RPBE + Boltzmann transport run on CaPd₅ [P6/mmm] (remark: the same calculation in r2SCAN missed its lab check) finished: electrical resistivity due to phonon scattering at 295 K, current along a = 23.5 uOhm cm, ρ_c(295 K), phonon-limited = 17.5 uOhm cm, average electrical resistivity over crystal directions at 295 K, phonon scattering only = 21.1 uOhm cm
DD-r2SCAN run on monoclinic HfO₂ [P2₁/c], P_O defect, at the O site with 3 Hf neighbors (average distance 2.08 Å), spin moment 0 μB in the +1 charge state and 1 μB in the 0 charge state (remark: it has rearranged away from the named sites; a lower electronic state was found; one charge is never the lowest (negative U); the host also self-traps holes; such values missed their lab check) finished: 0 K emission peak width (FWHM) for capture of a VBM hole by the 0 charge state = 0.45 eV